{"formula": "LaPdCuP2", "sg": "I-4m2", "xc": "DFT-r2SCAN", "wavelength at the reflectance minimum [nm]": 610, "reflectivity at the bottom of the spectral dip [%]": 45}